CsSrVS4 (P21/m); r²SCAN+rVV10; atomic volume: 28 Å^3/atom